trigonal HfSSe (space group P3m1), 2D sheet, 4 monolayers by PBE+D3(BJ) → energy of cleavage 0.43 J/m2
trigonal silicon ditelluride (SiTe2) (space group P-3m1), 2D sheet, 5 monolayers by DFT-LDA → energy of cleavage 0.20 J/m2
rhombohedral antimony(III) telluride (Sb2Te3) (space group R-3m), 2D sheet, 2 monolayers by PET-OMat-S+D3(BJ) (machine-learned potential) → energy of cleavage 0.39 J/m2
VCl3 (space group R-3), sheet, 1 layer by PBE+D3(BJ) → energy of cleavage 0.23 J/m2
monoclinic iridium(III) bromide (IrBr3) (space group C2/m), 2D sheet, 2 monolayers by r²SCAN+D3(BJ) → energy of cleavage 0.25 J/m2
ε-GaTe (space group P-6m2), sheet, 2 layers by DFT-LDA → energy of cleavage 0.16 J/m2
3R-gallium(II) selenide, 2D sheet, 2 monolayers by r²SCAN+D4 → energy of cleavage 0.24 J/m2
MnBi2Se2Te2 (space group R-3m), sheet, 2 layers by DFT-LDA → energy of cleavage 0.29 J/m2